NiSn [P6<sub>3</sub>/mmc] / HISS / DOS within ~0.2 eV of E<sub>F</sub>: 0.353 states/eV per atom / Fermi velocity averaged over the Fermi surface: 10.18 10⁵ m/s